DFT results

r²SCAN, of the electrons alone, at long wavelengths run on monoclinic Rb2Li2ZrTe4 (C2/m) finished: optical index n = 2.664, Δn = 0.732
r²SCAN, of the electrons alone, at long wavelengths run on rhombohedral Bi2(CN2)3 (R-3c) finished: optical index n = 2.274, Δn = 0.819
r²SCAN, of the electrons alone, at long wavelengths run on orthorhombic K2LiNbO4 (Amm2) finished: optical index n = 1.878, Δn = 0.115
r²SCAN, of the electrons alone run on orthorhombic LiCdInO3 (Imm2) finished: optical index n = 2.116, Δn = 0.041